DFT results

tetragonal-phase (P4mm) BaTiO₃(001) with SrO-terminated SrRuO₃(001) top and bottom contacts shorted together, 17 cation planes thick, ending in TiO2, cubic perovskite SrRuO3 strained to fit the film, abrupt single-domain model, with Zr in place of all the outermost cations at its top interface, at the top electrode; RPBE on r2SCAN+rVV10 geometries (remark: the same calculation in r2SCAN+rVV10 missed its lab check; a band edge is near the Fermi level in r2SCAN+rVV10, so carriers may spill into the film; includes any change in the interface's bonding); electron barrier change ΔΦn upon polarization switching (away from the electrode minus toward it) 0.24 eV